DFT results

Compound & Space group & Case & Theory & Remark & Average electron effective mass [m0] \\
\hline
SnSb2Te4 & - & sheet, +3% biaxial strain in its plane & PBE & - & 0.10 \\
Sn2BiTaO6 & R-3 & - & PBE & doubtful & 1.90 \\
YAlO3 (yttrium orthoaluminate) & R32 & under uniaxial strain of +2.4% in the [1-100] direction & r2SCAN & - & 0.54 \\
HfGeO4 (hafnium germanate) & Pnc2 & - & PBE & - & 0.50 \\
Al4TeSeS2 & P3m1 & - & LAK & - & 0.70 \\
Sn3PtS7Se & R3m & under uniaxial strain of +0.5% in the [0001] direction & PW91 & - & 0.53 \\
In4Al3P7 & R3m & - & PBE+D3(BJ) & - & 0.11 \\
Zn3SeTe2 & P3m1 & +1% biaxial strain in the (0001) plane & PBEsol & - & 0.09 \\
ordered W0.5Mo0.5Te2 & P-6m2 & biaxial ε∥ = -0.75%, (0001) plane & LDA & - & 0.44 \\
Sc2BiFeO6 & R3 & - & PBEsol & doubtful & 3.50 \\
BiBr (bismuth monobromide) & C2/m & in the BiI lattice & r2SCAN+D3(BJ) & - & 0.25 \\
CsH2PO4 (cesium dihydrogen phosphate) & P2_1/m & sheared by +2.25% between the [001] and [010] axes & LAK & - & 0.46 \\
ordered In0.5Ga0.5N & P3m1 & biaxial ε∥ = -1%, (10-10) plane & PBEsol & - & 0.06 \\
Ge2SSe & P21/m & - & LDA (VWN) & - & 0.24 \\
W2MoO6 & P3m1 & - & r2SCAN+rVV10 & - & 0.63 \\
Cs2LiLuCl6 & R-3m & under uniaxial strain of +1.2% in the [11-20] direction & PBE & - & 1.22 \\
InAlO3 & R-3c & - & LDA & - & 0.28 \\
ScIn2Al3N6 & P3m1 & - & PBEsol & - & 0.22 \\
Sc2In2GaN5 & R3m & - & TPSS & - & 0.50 \\
W2MoO9 & Cmmm & -2.25% (001) biaxial strain, out-of-plane dimension fixed & PBEsol & doubtful: the gap is so narrow that the bands may be inverted & 0.22 \\
Hf3SnO8 & Amm2 & - & PBEsol & - & 0.52 \\
Sc2InGaO6 & P-3m1 & - & PW91 & - & 0.30 \\
SnGe2SiO8 & Pmmm & - & r2SCAN+rVV10 & - & 0.28 \\
AlB5N6 & R32 & +2% (0001) biaxial strain, out-of-plane dimension fixed & LDA & - & 0.99 \\
In3Ga2AlSb6 & C2 & - & r2SCAN+D3(BJ) & - & 0.03 \\
cubic perovskite lead titanate & - & - & PBE & doubtful & 0.70 \\
ordered Sn0.25Ge0.75Se & - & two-dimensional (2D) nanosheet & PBE & - & 0.22 \\
HfTi2GeO8 & Imm2 & - & PBEsol & - & 0.87 \\
Mg3ZnO4 & Pm-3m & +2.25% shear strain between [001] and [110] & PBE & - & 0.26 \\
PbCdSeTe & R3m & - & r2SCAN & - & 0.18 \\
LaYSc8Ga2N12 & C2/m & - & r2SCAN & - & 0.30 \\
CdSn2ZnO4 & Imm2 & - & LDA & - & 0.31 \\